Calculated properties

Mo2Sc3Bi3Se10S3 (space group No. 149)
functional: HSE06+D3
formation energy: -1.0 eV/atom

Pt5Sb3 (space group No. 55)
functional: DFT (r2SCAN)
formation energy: -0.2 eV/atom

tungsten aluminum boride (WAlB) (space group No. 141)
functional: DFT (r2SCAN)
formation energy: -0.3 eV/atom

RaSnO3 (space group P63/mmc)
functional: r2SCAN+rVV10
formation energy: -2.4 eV/atom

Ta2Ti2Al3La4Ba2CsO22 (space group No. 123)
functional: DFT (r2SCAN)
formation energy: -3.4 eV/atom

AlLaF6 (space group No. 166)
functional: HSEsol
formation energy: -4.0 eV/atom

Ag4Ti5 (space group No. 129)
functional: DFT (r2SCAN)
formation energy: -0.1 eV/atom

Ir2GeSi (space group Pmn21)
functional: DFT (r2SCAN)
formation energy: -0.5 eV/atom

Ga8In3GdF36 (space group No. 143)
functional: DFT (r2SCAN)
formation energy: -3.0 eV/atom

SrAl2ThO6 (space group P4/mmm)
functional: DFT (r2SCAN)
formation energy: -3.5 eV/atom

Cr3MgN4 (space group No. 65)
functional: DFT (r2SCAN)
formation energy: -0.9 eV/atom

Hf4RbN5 (space group No. 187)
functional: DFT (r2SCAN)
formation energy: -1.6 eV/atom